Simulation summary

At the DFT-r2SCAN level, SrZnC2O6 (space group #148) (+1.5% isotropic strain within the (10-10) plane) shows a lowest zone-centre optic mode frequency (negative when imaginary) of 85.43 cm^-1, a one-third of the trace of the high-frequency dielectric tensor of 2.828 and a directionally averaged long-wavelength refractive index of 1.681.

According to MACE-MPA-0 (machine-learned potential), Mg3Cd3Se5Te (space group #156) has a VRH shear modulus G of 14.94 GPa, a Young's modulus (Voigt–Reuss–Hill average) of 39.93 GPa, a single-crystal elastic constant C11 of 61.48 GPa, a single-crystal elastic constant C12 of 33.38 GPa, a single-crystal elastic constant C13 of 27.28 GPa and a single-crystal elastic constant C33 of 67.86 GPa.

According to DFT-r2SCAN, PdAuNiSn (space group #156) has a volumetric mass density of 11.03 g/cm^3, a mean nearest-neighbor separation of 2.520 Å, a cell length a of 4.022 Å, a c-axis lattice parameter of 5.165 Å and an average of the 6 shortest interatomic distances from the Pd site of 2.662 Å.

According to rMS-RPBEl, Hf6PtAl2 (space group #189) (-1% isotropic strain within the (11-20) plane) has an electronic DOS in a window of about ±0.2 eV centered on the Fermi energy of 0.823 states/eV per atom, an E_strain of 2.834 meV atom⁻¹ and a mean in-plane stress (negative in compression) of -2.254 GPa.

According to DFT-r2SCAN, MgCdZnO3 (space group #164) (-2% uniaxial strain parallel to [0001]) has a static dielectric constant of 17.

At the DFT-PBEsol level, MgCdZn2Te2S2 (space group #8) shows a formation energy of -0.7 eV atom⁻¹.

At the PET-MAD-S 1.6 (machine-learned potential) level, YPt2Ga3 (space group #191) (remark: without LO-TO splitting) shows a top zone-centre optical mode of 281 cm^-1.

At the DFT-r2SCAN level, NiCu3 (space group Pmmm) shows a cell length a of 2.515 Å, a cell parameter along the b axis of 3.516 Å, a c-axis lattice parameter of 5.035 Å, a volumetric mass density of 9.301 g/cm^3 and a mean nearest-neighbor separation of 2.491 Å.

At the DFT-HSE06 level, Zr2TiNi (space group #123) shows an electronic DOS in a window of about ±0.2 eV centered on the Fermi energy of 0.797 states/eV per atom and a mean carrier speed at the Fermi energy of 3.422 10⁵ m/s.

According to DFT-PBEsol, MoW2Co (space group #40) has a formation energy of 0.1 eV atom⁻¹.

According to rVV10, Ta2CdCl6 (space group #12) has a lowest zone-centre optic mode frequency (negative when imaginary) of 14.13 cm^-1.

At the DFT-PBEsol level, Ni3ZnC (space group #221) shows an electronic DOS in a window of about ±0.2 eV centered on the Fermi energy of 0.945 states/eV per atom.

At the DFT-r2SCAN level, Hg2Zn2STe3 (space group #6) shows a cell volume per atom of 29 Å³ per atom.

According to LDA (VWN), Nb2WMo (space group C2/m) has an electronic DOS in a window of about ±0.2 eV centered on the Fermi energy of 0.645 states/eV per atom and a mean carrier speed at the Fermi energy of 7.043 10⁵ m/s.

According to DFT-HSE06, CsK2Au3Br6 (space group C2/m) (remark: doubtful) has a directionally averaged hole effective mass (harmonic mean) of 1.923 m_0.

At the WC level, half-Heusler MgPtSb (space group F-43m) shows a lowest zone-centre optic mode frequency (negative when imaginary) of 140.7 cm^-1.